Simulation summary

Crystal & Space group & Case & Functional & Result \\
\hline
CaAcHg2 & Fm-3m & - & the Boltzmann equation for a metal (on r2SCAN's electron-phonon coupling, with PBEsol's spin-orbit correction) & mean free path of electrons at 300 K in r2SCAN, with any correction for spin-orbit coupling 4.4 nm; phonon-limited resistivity at 300 K 37.20 μΩ cm; resistivity at 300 K of a square wire 8 nm wide in r2SCAN, with any correction for spin-orbit coupling 53.3 μΩ cm; Drude lifetime of the electrons at 300 K in r2SCAN, with any correction for spin-orbit coupling 6.1 fs; ratio of the highest to the lowest resistivity by direction in r2SCAN, with any correction for spin-orbit coupling 1.00; phonon-limited resistivity at 300 K along the best direction in r2SCAN, with any correction for spin-orbit coupling 37.20 μΩ cm \\
Ti3ON & Imm2 & (010) surface & r²SCAN & work function 3.16 eV \\
Na2LiAu4 & R-3m & - & r²SCAN & spin polarisation of the current, negative for the minority spin 0.00 %; lowest plasma frequency of any direction 4.14 eV; highest plasma frequency of any direction 4.15 eV; resistivity times mean free path 30.8 10⁻¹⁶ Ω m²; resistivity times mean free path, along the best axis 29.8 10⁻¹⁶ Ω m²; resistivity times mean free path, along the worst axis 32.9 10⁻¹⁶ Ω m² \\
La4PtTe3 & Cmmm & - & HSE & free path beyond which half of the heat is carried at 300 K by the Boltzmann equation in HSE06 13.8 nm; share of the heat-carrying phonons' scattering that is by four-phonon collisions at 300 K by the Boltzmann equation in HSE06 16.2 %; rise in the lattice thermal conductivity in HSE06 at 300 K with one isotope of each element 1.3 % \\
strontium disulfide & I4/mcm & - & r2SCAN+rVV10 & volume 23.6 Å³ per atom \\
CaPdIn & Pnma & - & r²SCAN & resistivity at 300 K of a square wire 8 nm wide in r2SCAN 22.2 μΩ cm \\
Sc3Pd2In3 & P-62m & (20-21) surface & r²SCAN & surface energy 1.25 J/m² \\
Y6RuSe5 & C2/m & - & time-dependent r2SCAN & main peak of electron energy loss by TDDFT 16.9 eV \\
Na2Sr4N & I4_1/amd & - & r²SCAN & bulk modulus 18 GPa \\
CrTi2Se4 & C2/m & - & r²SCAN & shear modulus 41 GPa; Young's modulus 102 GPa \\
Sb8Te3 & R-3m & - & r2SCAN+D4, with independent particles & film's extinction coefficient k at 193 nm 1.55; film's refractive index n at 193 nm 0.98 \\
Ni2IO6 & C2 & - & r2SCAN+U, quasi-harmonic to first order & mean linear thermal expansion at 300 K by r2SCAN+U 8.8 10⁻⁶/K; mean linear thermal expansion from 300 to 1000 K by r2SCAN+U 10.4 10⁻⁶/K; mean Grüneisen parameter at 300 K by r2SCAN+U 1.24; thermal pressure coefficient at 300 K by r2SCAN+U 3.51 MPa/K \\